wüstite (FeO) / WC / net spin moment: 2.00 μB per atom
RbO (P-62m) / r2SCAN / ΔE_f: -1.13 eV/atom [measured: Rb2O2 (Immm): formation enthalpy = -472 kJ/mol (298 K)]
orthorhombic YFe₄Co₂Sn₆ (Immm) / PBE / ΔE_f: -0.10 eV/atom
triclinic Na₄CuPdF₈ (P1̄), -1.6% biaxial strain in the (100) plane / HSE06 / largest on-site spin moment: 0.812 μB